Calculated properties

NbW₂CN₂ (space group P6̄m2, No. 187), ε_biaxial = -2.4%, strain plane (0001) in the ordered-cell basis / PBEsol / density of states within about 0.4 eV of the Fermi energy: 0.271 states/eV per atom